DFT results

## Fe5Ni3 in No. 5, -1.5% uniaxial strain along [010]
GGA-PBEsol results
maximum first-shell bond length around iron: 2.600 Å
mean ε_trans: 0.576 %

## FeGeO3 in C2/c, -1.5% biaxial strain in the (001) plane
GGA-PBE results
maximum first-shell bond length around iron: 2.202 Å

## FeCo2Ga in Cmmm
GGA-PBEsol results
maximum first-shell bond length around iron: 2.455 Å

## Ba4FeNiO8 in Pc, +2.25% biaxial strain in the (001) plane
GGA-PBE results
maximum first-shell bond length around iron: 1.805 Å
strain perpendicular to the (001) plane: -2.567 %

## TiFeTe4 in No. 10, -1% biaxial strain in the (100) plane
rVV10 results
maximum first-shell bond length around iron: 2.703 Å
strain perpendicular to the (100) plane: 1.167 %

## Fe2CoNi5 in No. 47, -1.6% biaxial strain in the (100) plane
GGA-PBEsol results
maximum first-shell bond length around iron: 2.475 Å
strain perpendicular to the (100) plane: 1.820 %

## FeCoB in Ima2, +1.5% biaxial strain in the (001) plane
GGA-PBEsol results
maximum first-shell bond length around iron: 2.679 Å
strain perpendicular to the (001) plane: -1.194 %

## Fe3Co4Ni5 in Pmm2
GGA-PBEsol results
maximum first-shell bond length around iron: 2.477 Å

## Fe5Co3 in No. 12, -1.2% biaxial strain in the (001) plane
GGA-PBEsol results
maximum first-shell bond length around iron: 2.437 Å
strain perpendicular to the (001) plane: 0.973 %

## FeNbTe4 in No. 6, -1.5% biaxial strain in the (001) plane
rev-vdW-DF2 results
maximum first-shell bond length around iron: 3.003 Å
strain perpendicular to the (001) plane: 1.545 %

## Fe5Pt3Ni4 in Pm, +1.2% biaxial strain in the (001) plane
GGA-PBEsol results
maximum first-shell bond length around iron: 2.711 Å
strain perpendicular to the (001) plane: -0.885 %

## MnP-type FeAs in Pnma
GGA-PBE results
maximum first-shell bond length around iron: 2.495 Å

## MnFe2Ni3 in No. 12, -1% biaxial strain in the (100) plane
GGA-PBEsol results
maximum first-shell bond length around iron: 2.533 Å
strain perpendicular to the (100) plane: 0.960 %

## Fe3C in No. 62, -0.8% biaxial strain in the (001) plane
GGA-PBEsol results
maximum first-shell bond length around iron: 1.962 Å
strain perpendicular to the (001) plane: 0.894 %

## FeCo2Sn3 in No. 65, -1% uniaxial strain along [100]
GGA-PBEsol results
maximum first-shell bond length around iron: 2.600 Å
mean ε_trans: 0.264 %

## FeCo3 in No. 25
GGA-PBE results
maximum first-shell bond length around iron: 2.531 Å

## MnFe2Co in No. 10, -1% biaxial strain in the (001) plane
GGA-PBE results
maximum first-shell bond length around iron: 2.480 Å
strain perpendicular to the (001) plane: 0.805 %

## FeGe2 in No. 69, +2% biaxial strain in the (110) plane
GGA-PBEsol results
maximum first-shell bond length around iron: 2.557 Å
strain perpendicular to the (110) plane: -1.100 %

## Fe2Ga3Al3 in P2/m, +0.5% biaxial strain in the (001) plane
GGA-PBE results
maximum first-shell bond length around iron: 2.774 Å
strain perpendicular to the (001) plane: -0.341 %

## Fe5Co4Ni in Cmmm, +1.6% biaxial strain in the (001) plane
GGA-PBEsol results
maximum first-shell bond length around iron: 2.442 Å
strain perpendicular to the (001) plane: -2.436 %

## Fe2PtNi in No. 25, -1.5% biaxial strain in the (010) plane
GGA-PBEsol results
maximum first-shell bond length around iron: 2.624 Å
strain perpendicular to the (010) plane: 1.058 %

## MnFe2Co2Ni7 in No. 38
GGA-PBEsol results
maximum first-shell bond length around iron: 2.491 Å

## MnFeGa2F10 in No. 12, +3% biaxial strain in the (001) plane
GGA-PBE results
maximum first-shell bond length around iron: 1.916 Å
strain perpendicular to the (001) plane: -3.679 %

## Fe4Co3Pt in No. 65, -2% uniaxial strain along [010]
GGA-PBEsol results
maximum first-shell bond length around iron: 2.963 Å
mean ε_trans: 0.751 %

## Fe5Co2 in No. 69, +0.8% biaxial strain in the (001) plane
GGA-PBEsol results
maximum first-shell bond length around iron: 2.442 Å
strain perpendicular to the (001) plane: -0.578 %

## FeNiB2 in No. 11, +0.75% uniaxial strain along [100]
GGA-PBEsol results
maximum first-shell bond length around iron: 2.149 Å
mean ε_trans: -0.256 %

## Fe3Ni4Hg in No. 47, -0.8% biaxial strain in the (001) plane
GGA-PBE results
maximum first-shell bond length around iron: 2.751 Å
strain perpendicular to the (001) plane: 1.102 %

## MnFe4Co3 in No. 35, +1.5% biaxial strain in the (001) plane
GGA-PBE results
maximum first-shell bond length around iron: 2.495 Å
strain perpendicular to the (001) plane: -1.072 %

## FeNbSe4 in No. 8, +0.5% biaxial strain in the (100) plane
PBE+D3(BJ) results
maximum first-shell bond length around iron: 2.434 Å
strain perpendicular to the (100) plane: -0.367 %

## MnFe2Pd2Ni7 in No. 25, -1.6% uniaxial strain along [010]
GGA-PBE results
maximum first-shell bond length around iron: 2.626 Å
mean ε_trans: 0.611 %

## MnFe2 in No. 12, +0.75% biaxial strain in the (001) plane
GGA-PBEsol results
maximum first-shell bond length around iron: 2.502 Å
strain perpendicular to the (001) plane: -0.440 %

## MnFe2Pt in No. 25
GGA-PBE results
maximum first-shell bond length around iron: 3.100 Å